Computed values

| compound | symmetry | system | functional | remark | result |
|---|---|---|---|---|---|
| Y2ZrO5 | C2/c | neutral Zr vacancy, 32-atom cell | DFT (r2SCAN) | doubtful: the cell, or its vacuum, may be too small for this result | mean outward NN displacement Δr around the defect 0.214 Å; max. displacement of host atoms 1.101 Å |
| cobalt(III) chloride | - | free-standing 2D crystal | DFT (r2SCAN) | - | unit cell dimension a 5.758 Å; thickness between the outermost atoms 2.530 Å |